DFT results

[r²SCAN+rVV10] bare Cu(111) surface, surface Cu atom (bonded to 9 Cu, and to Br of the adsorbate; level with the adsorbate-free surface's top heavy atom; one of 4 alike) beside intact adsorbed HfBr4, adsorbate coverage of 1.14 per nm²: minimum Cu–Cu bond length = 2.51 Å, largest bond length d(Cu–Cu) = 2.54 Å, interatomic distance of the Cu-Br bond (substrate to adsorbate) = 2.85 Å